DFT results

ωB97X-D3(BJ) predicts that the reactant complex of the gas-phase reaction Si(CH3)3(NHSi(CH3)3) + B(OH)(OSiH3)2 → Si(CH3)3(OB(OSiH3)2) + Si(CH3)3(NH2) (singlet; second reactant: a molecular model of boron's hydroxyl; surface modeled: silica) has a d(Si–N) for the bond broken by the reaction of 1.75 angstrom, a Si–N Mayer BO (bond cleaved in the reaction) of 0.99, a d(H–O) for the bond broken by the reaction of 0.99 angstrom, a H–O Mayer BO (bond cleaved in the reaction) of 0.84, a Si–O separation for the bond created by the reaction of 3.66 angstrom and a Mayer bond index of the Si-O bond that the reaction creates of 0.02.

B3LYP-D4/C-PCM gives the first transition state in the aqueous cleavage of the Si-N bond of SiF3-N(SiH3)2 (a cluster model of silicon nitride) by water (helped by H2PO4⁻) (3 further explicit waters, etchant at 1 mol/L, associative path; at this point: Si-O forms and H transfer) a r(Si–N_leaving) of 1.692 angstrom, an imaginary-mode frequency νi (magnitude) of 84 cm^-1, a r(Si–O, forming) of 2.292 angstrom and a forming bond–leaving group bond angle of 84 deg.

B3LYP-D4/C-PCM gives the third transition state in the aqueous cleavage of the Si-N bond of SiF3-NH2 (a cluster model of silicon nitride) by F⁻ (3 further explicit waters, etchant at 1 mol/L, associative path; at this point: 2 H transfers) a r(Si–N_leaving) of 1.841 angstrom and an imaginary-mode frequency νi (magnitude) of 828 cm^-1.

B3LYP-D4/C-PCM predicts that the third intermediate in the aqueous cleavage of the Si-N bond of Si(SiH3)(NH2)2-NHSiH3 (a cluster model of silicon-rich nitride) by HF2⁻ (3 further explicit waters, etchant at 1 mol/L, associative path; at this point: adduct) has a r(Si–N_leaving) of 2.004 angstrom.

B3LYP-D4/C-PCM predicts that the second transition state in the aqueous cleavage of the Si-N bond of Si(NH2)3-NH2 (a cluster model of silicon nitride) by two HF (3 further explicit waters, etchant at 1 mol/L, its parts already together, associative path; at this point: 2 H transfers) has a r(Si–N_leaving) of 1.990 angstrom and an imaginary-mode frequency νi (magnitude) of 366 cm^-1.

B3LYP-D4/C-PCM gives the intermediate in the aqueous cleavage of the Si-N bond of SiF-NH at a corner of the cage Si4(NH)6, whose other corners bear H (a cluster model of silicon nitride) by acid hydrolysis with H3O⁺ (3 further explicit waters, etchant at 1 mol/L, associative path; at this point: adduct) a r(Si–N_leaving) of 2.048 angstrom, a Si–O bond distance (new bond) of 1.823 angstrom and a ∠(new bond, bond to LG) of 168 deg.

B3LYP-D4/C-PCM gives the fourth intermediate in the aqueous cleavage of the Si-N bond of Si(NH2)2(OH)-NHSiH3 (a cluster model of silicon nitride) by water (helped by F⁻) (3 further explicit waters, etchant at 1 mol/L, associative path; at this point: adduct) a r(Si–N_leaving) of 2.068 angstrom.

B3LYP-D4/C-PCM gives the fourth transition state in the aqueous cleavage of the Si-N bond of Si(OSiH3)(NH2)2-NHSiH3 (a cluster model of silicon oxynitride) by acid hydrolysis with H3O⁺ (3 further explicit waters, etchant at 1 mol/L, associative path; at this point: Si-O forms) a r(Si–N_leaving) of 1.732 angstrom, an imaginary-mode frequency νi (magnitude) of 53 cm^-1, a r(Si–O, forming) of 2.563 angstrom and a forming bond–leaving group bond angle of 177 deg.

B3LYP-D4/C-PCM predicts that TS2 of Si-N scission by H2SO4(aq) (silicon nitride modeled as the cluster Si(NH2)3-NH2) (3 further explicit waters, etchant at 1 mol/L, its parts already together, associative path; at this point: Si-N breaks) has a r(Si–N_leaving) of 3.124 angstrom and an imaginary-mode frequency νi (magnitude) of 81 cm^-1.

B3LYP-D4/C-PCM predicts that the second intermediate in the aqueous cleavage of the Si-N bond of Si(NH2)2F-NHSiH3 (a cluster model of silicon nitride) by OH⁻ with N(CH3)4⁺ (3 further explicit waters, etchant at 1 mol/L, its parts already together, associative path; at this point: adduct) has a r(Si–N_leaving) of 2.007 angstrom, a Si–O bond distance (new bond) of 1.691 angstrom and a ∠(new bond, bond to LG) of 86 deg.

B3LYP-D4/C-PCM predicts that the fourth transition state in the aqueous cleavage of the Si-N bond of SiH2(NH2)-NHSiH3 (a cluster model of hydrogen-rich nitride or polysilazane) by F⁻ (3 further explicit waters, etchant at 1 mol/L, associative path; at this point: H transfer) has a r(Si–N_leaving) of 1.961 angstrom and an imaginary-mode frequency νi (magnitude) of 949 cm^-1.

B3LYP-D4/C-PCM gives TS2 of Si-N scission by HF(aq) (silicon nitride modeled as the cluster Si(NH2)2F-NHSiH3) (1 further explicit water, etchant at 1 mol/L, associative path; at this point: 2 H transfers) a r(Si–N_leaving) of 1.851 angstrom and an imaginary-mode frequency νi (magnitude) of 617 cm^-1.

B3LYP-D4/C-PCM predicts that the second transition state in the aqueous cleavage of the Si-N bond of Si(NH2)(OH)2-NH2 (a cluster model of silicon nitride) by water (3 further explicit waters, in pure water, associative path; at this point: H transfer) has a r(Si–N_leaving) of 1.958 angstrom and an imaginary-mode frequency νi (magnitude) of 745 cm^-1.

B3LYP-D4/C-PCM predicts that the silicon nitride cluster model Si(OH)3-NH2 at the first transition state of its H2SO4-facilitated Si–N hydrolysis in water (3 further explicit waters, etchant at 1 mol/L, its parts already together, associative path; at this point: Si-O forms) has a r(Si–N_leaving) of 1.860 angstrom, an imaginary-mode frequency νi (magnitude) of 146 cm^-1, a r(Si–O, forming) of 2.302 angstrom and a forming bond–leaving group bond angle of 178 deg.

B3LYP-D4/C-PCM gives the fourth transition state in the aqueous cleavage of the Si-N bond of Si(NH2)2(OH)-NHSiH3 (a cluster model of silicon nitride) by HF with acetic acid (3 further explicit waters, etchant at 1 mol/L, its parts already together, associative path; at this point: 2 H transfers) a r(Si–N_leaving) of 1.848 angstrom and an imaginary-mode frequency νi (magnitude) of 1131 cm^-1.

B3LYP-D4/C-PCM predicts that the third transition state in the aqueous cleavage of the Si-N bond of Si(OH)3-NH2 (a cluster model of silicon nitride) by F⁻ (4 further explicit waters, etchant at 1 mol/L, associative path; at this point: H transfer) has a r(Si–N_leaving) of 2.000 angstrom and an imaginary-mode frequency νi (magnitude) of 651 cm^-1.

B3LYP-D4/C-PCM predicts that the second intermediate in the aqueous cleavage of the Si-N bond of Si(OH)-NH at a corner of the cage Si4(NH)6, whose other corners bear H (a cluster model of silicon nitride) by water (helped by H3PO4) (3 further explicit waters, etchant at 1 mol/L, associative path; at this point: adduct) has a r(Si–N_leaving) of 1.860 angstrom.

B3LYP-D4/C-PCM predicts that TS2 of Si-N scission by HF(aq) (silicon nitride modeled as the cluster Si(NHSiH3)(OH)2-NHSiH3) (3 further explicit waters, etchant at 1 mol/L, associative path; at this point: Si-N breaks) has a r(Si–N_leaving) of 2.660 angstrom and an imaginary-mode frequency νi (magnitude) of 74 cm^-1.

ωB97X-D3(BJ) predicts that gaseous Si(NEtMe)(OMe)3⁺ (doublet, cation of: (ethylmethylamino)trimethoxysilane) has an interatomic distance d(Si-N) of 1.833 angstrom, a Si–O interatomic distance (central atom to ligand) of 1.601 angstrom, a min ∠N-Si-O of 100 deg, a widest N–Si–O angle of 106 deg, a minimum O-Si-O angle of 112 deg and a maximum O-Si-O angle of 118 deg.

B3LYP-D4/C-PCM gives the second intermediate in the aqueous cleavage of the Si-N bond of Si(NH2)2F-NHSiH3 (a cluster model of silicon nitride) by two HF (3 further explicit waters, etchant at 1 mol/L, its parts already together, associative path; at this point: adduct) a r(Si–N_leaving) of 1.704 angstrom.

B3LYP-D4/C-PCM predicts that the third transition state in the aqueous cleavage of the Si-N bond of Si(OSiH3)(NH2)2-NHSiH3 (a cluster model of silicon oxynitride) by OH⁻ (3 further explicit waters, etchant at 1 mol/L, associative path; at this point: Si-N breaks) has a r(Si–N_leaving) of 2.444 angstrom and an imaginary-mode frequency νi (magnitude) of 130 cm^-1.

ωB97X-D3(BJ) predicts that the reactant complex of the gas-phase reaction Si(CH3)3(N(CH3)2) + Si(OH)(OSiH3)3 → Si(OH)(CH3)3 + Si(OSiH3)3(N(CH3)2) (singlet; second reactant: a molecular model of a lone silanol; surface modeled: silica) has a Si–N separation for the bond created by the reaction of 3.80 angstrom and a Mayer bond index of the Si-N bond that the reaction creates of 0.00.

B3LYP-D4/C-PCM predicts that the first intermediate in the aqueous cleavage of the Si-N bond of Si(NHSiH3)2F-NHSiH3 (a cluster model of silicon nitride) by OH⁻ with N(CH3)4⁺ (3 further explicit waters, etchant at 1 mol/L, its parts already together, associative path; at this point: adduct) has a r(Si–N_leaving) of 1.767 angstrom, a Si–O bond distance (new bond) of 1.772 angstrom and a ∠(new bond, bond to LG) of 94 deg.

B3LYP-D4/C-PCM gives the second TS of HF-promoted hydrolytic Si–N bond scission in aqueous Si(OH)3-N(SiH3)2 (a molecular model of silicon nitride) (3 further explicit waters, etchant at 1 mol/L, associative path; at this point: Si-N breaks and H transfer) a r(Si–N_leaving) of 2.339 angstrom and an imaginary-mode frequency νi (magnitude) of 184 cm^-1.